Calculated properties

calcium palladium silver germanide CaPdAgGe2 (#119), (001)-oriented surface, terminated by half a layer of Ge, with PdAg beneath by DFT-r2SCAN -> electron work function 4.42 eV
barium vanadium fluoride BaV2F12 (#5), (001)-oriented surface, F-terminated, with F and F beneath, from the bulk band edges by DFT-HSE06 -> CBM depth below vacuum 6.57 eV
scandium bismuth selenide Sc2BiSe (#166), (10-11)-oriented surface, terminated by half a layer of Se, with Sc beneath by DFT-r2SCAN -> electron work function 3.90 eV
Ca0.5Y0.5TiO3 (#62), random solid solution by r²SCAN+U -> E_mix -2.8 meV per atom, interaction parameter of mixing Ω_mix -0.056 eV per shared site, net spin moment ms 0.10 μB per atom, crystal density 4.66 g/cm³, relative excess volume V^E/V_Vegard 0.2 %
double perovskite La2NiO6Ru, neutral nickel-site vacancy (VNi), Ni-rich by r²SCAN+U -> formation enthalpy 1.23 eV
lanthanum nickel gallium antimonide La2Ni4GaSb3 (#115), (112)-oriented surface, NiSb-terminated, with La2Ni2GaSb beneath by DFT-r2SCAN -> electron work function 3.88 eV
Mg4TeSe3 (R3m), N on Se's site, site 3a at 0 0 0.06 by r²SCAN+rVV10 with HSE06 band edges -> (0/-1) charge transition level above the VBM 0.14 eV, (0/-1) charge transition level below the CBM 2.31 eV
cadmium zinc oxide CdZn3O4 (#31), nitrogen substitutional on oxygen (NO), 2a site at x = 0, y = 0.16, z = 0.58, growth conditions giving the lowest defect formation energy by r²SCAN with HSE06 band edges -> formation energy for EF in the middle of the band gap 3.01 eV
MnPd2As (Fm-3m), (100) surface, ending in 2 Pd over MnAs by DFT-r2SCAN -> electron work function 4.72 eV
Np-Ru compound NpRu2 (#227), (100)-oriented surface, terminated by half a layer of Np, with 2 Ru beneath by DFT-r2SCAN -> electron work function 3.59 eV
yttrium carbide Y4C7 (#14), (001)-oriented surface, Y-terminated, with Y beneath by DFT-r2SCAN -> surface relaxation Δz of the outer Y atoms (relative to the slab center, outward positive) -0.21 angstrom
CaInF5 (C2/c), Ca on In's site by r²SCAN with HSE06 band edges (remark: further charges may be stable) -> number of unpaired spins in charge state 0 1, number of unpaired spins in charge state -1 0.00
chromium molybdenum oxide CrMoO4 (#35) by DFT-r2SCAN -> energy above the ground-state hull 17 meV per atom, cohesive energy 5.66 eV atom⁻¹, crystal density 5.65 g/cm³
C22H24CuN4O4 (#2), (111)-oriented surface, H-terminated, with half a layer of H, half a layer of H and NH beneath, from the bulk band edges by DFT-HSE06 -> CBM depth below vacuum 1.61 eV
Tb-Pd-In compound TbPdIn (#189), (10-10)-oriented surface, terminated by half a layer of TbPdIn, with In beneath by DFT-r2SCAN -> surface relaxation Δz of the outer Pd atoms (relative to the slab center, outward positive) -0.28 angstrom, surface relaxation Δz of the outer Tb atoms (relative to the slab center, outward positive) -0.33 angstrom, surface relaxation Δz of the outer In atoms (relative to the slab center, outward positive) 0.12 angstrom
La2Si2O7 (P1), O vacancy, site 1a at 0.64 0.04 0.01 by DD-RSH-CAM -> (+2/0) charge transition level above the VBM 4.97 eV, (+2/0) charge transition level below the CBM 2.90 eV, (0/-1) charge transition level above the VBM 7.02 eV, (0/-1) charge transition level below the CBM 0.85 eV
M'-type LuO4Ta, (10-1)-oriented surface, O-terminated, with LuTaO2 beneath, from the bulk band edges by DFT-r2SCAN -> CBM depth below vacuum 2.84 eV
BiInS2Te (#11), tin substitutional on bismuth (SnBi) by DD-RSH-CAM (remark: further charges may be stable) -> (+1/-1) charge transition level above the VBM 0.76 eV, (+1/-1) charge transition level below the CBM 0.87 eV
S4Se2W3 (#156), (0001)-oriented surface, S-terminated, with W, S and Se beneath, from the bulk band edges by DFT-HSE06 -> CBM depth below vacuum 4.08 eV
sodium aluminum sulfide Na3AlS3 (#14), (10-2)-oriented surface, Na-terminated, with Na beneath, from the bulk band edges by DFT-r2SCAN -> CBM depth below vacuum 0.91 eV
Cr3SeBr7 (P3m1) by r²SCAN+U+rVV10 -> volume 25.4 Å^3/atom
Bi3PdO7 (C2221), (111) surface, ending in O over O and Pd by DFT-r2SCAN -> electron work function 5.85 eV
Mg2P4SiSn (#82), nickel substitutional on tin (NiSn) by DFT-HSE06 -> (+1/0) charge transition level above the VBM 0.21 eV, (+1/0) charge transition level below the CBM 2.13 eV, (0/-1) charge transition level above the VBM 0.61 eV, (0/-1) charge transition level below the CBM 1.73 eV, (-1/-2) charge transition level above the VBM 1.41 eV, (-1/-2) charge transition level below the CBM 0.93 eV
As26Ga27N (#1), carbon substitutional on nitrogen (CN) by DFT-HSE06 -> (0/-1) charge transition level above the VBM 0.02 eV, (0/-1) charge transition level below the CBM 1.04 eV